Simulation summary

rock salt ZnO with S on 2.08% of the anion sites, stress-free, Zn48O47S cell; r²SCAN+rVV10; ECN(Zn): 5.9; mean bond length around Zn: 2.133 Å; ECN(O): 6.0; mean bond length around O: 2.131 Å; ECN(S): 6.0; mean bond length around S: 2.296 Å
rock salt ZnO with Li on 16.7% of the cation sites and Y on 16.7% of the cation sites, stress-free, one quasi-random Zn32Li8Y8O48 cell; r²SCAN+rVV10; ECN(Zn): 5.7; mean bond length around Zn: 2.135 Å; ECN(Y): 5.8; mean bond length around Y: 2.233 Å; ECN(Li): 4.8; mean bond length around Li: 2.132 Å